DFT results

Calculations on rhombohedral Mg₃InAsSe₃ in R3m, #160 (start: r²SCAN, carriers: electrons) with G0W0 from r2SCAN, with spin-orbit coupling where it matters, averaged at 300 K, over all directions yield a mean electron mass by G0W0 of 0.13 mₑ. With G0W0 from HSE06, with spin-orbit coupling where it matters, averaged at 300 K, over all directions, we obtain for Ba2BiAlO6 in Fm-3m (start: HSE06, carriers: electrons) a mean electron mass by G0W0 of 0.21 mₑ. Calculations on PtZr2Se6 in P-31m (start: r²SCAN, carriers: electrons) with G0W0 from r2SCAN, with spin-orbit coupling where it matters, averaged at 300 K, over all directions yield a mean electron mass by G0W0 of 1.25 mₑ. Calculations on Cs2Pd3PtSe6 in R-3m (start: r²SCAN, carriers: electrons) with G0W0 from r2SCAN, with spin-orbit coupling where it matters, averaged at 300 K, over all directions yield a mean electron mass by G0W0 of 0.78 mₑ. Calculations on tetragonal Hg₂GeTe₄ in I-42m, #121 (start: r²SCAN, carriers: electrons) with G0W0 from r2SCAN, with spin-orbit coupling where it matters, averaged at 300 K, over all directions yield a mean electron mass by G0W0 of 0.12 mₑ. With G0W0 from r2SCAN, with spin-orbit coupling where it matters, averaged at 300 K, over all directions, we obtain for monoclinic Li₄CdP₂ in Cc, #9 a mean electron mass by G0W0 of 0.39 mₑ. Calculations on rhombohedral GeTe with G0W0 from r2SCAN, with spin-orbit coupling where it matters, averaged at 300 K, over all directions yield a mean electron mass by G0W0 of 0.17 mₑ. Calculations on orthorhombic CdGeS in Pmn2₁, #31 (start: r²SCAN, carriers: electrons) with G0W0 from r2SCAN, with spin-orbit coupling where it matters, averaged at 300 K, over all directions yield a mean electron mass by G0W0 of 0.11 mₑ. With G0W0 from r2SCAN, with spin-orbit coupling where it matters, averaged at 300 K, over all directions, we obtain for trigonal Pd₂SnS₆ in P-3m1, #164 a mean electron mass by G0W0 of 0.68 mₑ.